Calculated properties

## reaction Mo(CH<sub>3</sub>)Cl<sub>4</sub>* + H* → MoCl<sub>4</sub>* + CH<sub>4</sub>* on the Mo(321) surface
rev-vdW-DF2 results
remark: this method missed its lab check; the barrier may be far too high, as the path may not begin at the reactant's lowest pose
activation barrier from the separately adsorbed reactants: 1.36 eV